Simulation summary

With HSE06 hybrid DFT, we obtain for interstitial H near the interface of amorphous SiO2 on β-Ga2O3(-201) (1.6 Å into the amorphous SiO2 from interface 2, bonded to 1 O at charge +1, bonded to 1 Ga at charge -1) (remark: one site in one model; one charge is only metastable; the H stays a proton, with its electrons on the stack's own atoms; its depth differs with its charge; this method missed its lab check; includes rebonding) a vertical level above valence band of β-Ga2O3 (charge 0 to +1) of 1.64 eV, a structural relaxation energy after vertical charging, q = 0 to q = +1 of 4.65 eV and a ΔQ (+1/0) of 9.0 amu^½ Å.